Compound, Symmetry, System, Theory, Result
SrVBi2, I4/mmm, -1% biaxial strain in the (001) plane, revPBE, electronic density of states near the Fermi level (within about 0.2 eV) 0.476 states/eV per atom; spin polarization near the Fermi level 63.38 %; largest local magnetic moment (spin contribution) 2.873 μB
ZrTa2N3, I4/mmm, -, DFT-PBE, electronic density of states near the Fermi level (within about 0.2 eV) 0.396 states/eV per atom
ZrNiCu, "P6̄2m, #189", uniaxial strain ∥ [11̄00]: +1.5%, DFT (LDA), electronic density of states near the Fermi level (within about 0.2 eV) 0.729 states/eV per atom
Hg, "P6/mmm, #191", -, DFT (LDA), electronic density of states near the Fermi level (within about 0.2 eV) 0.244 states/eV per atom; mean Fermi velocity ⟨vF⟩ 11.59 10⁵ m/s
Ti₃VC₄, "Pm3̄m, #221", -, DFT-PBEsol, electronic density of states near the Fermi level (within about 0.2 eV) 0.302 states/eV per atom; modulus of rigidity (Hill average) 200.3 GPa; E_VRH 486.2 GPa; elastic stiffness constant C11 588.4 GPa; elastic stiffness constant C12 130.3 GPa; elastic stiffness constant C44 183.2 GPa
La₂RuBiO₆, "Fm3̄m, #225", -, DFT-r2SCAN, electronic density of states near the Fermi level (within about 0.2 eV) 0.358 states/eV per atom; spin polarization near the Fermi level -99.53 %; largest local magnetic moment (spin contribution) 0.893 μB
ZrTiN₂, "P6̄m2, #187", -, DFT (LDA), electronic density of states near the Fermi level (within about 0.2 eV) 0.287 states/eV per atom
TaSiC2, Pmm2, -, DFT-PBEsol, electronic density of states near the Fermi level (within about 0.2 eV) 0.361 states/eV per atom; mean Fermi velocity ⟨vF⟩ 3.790 10⁵ m/s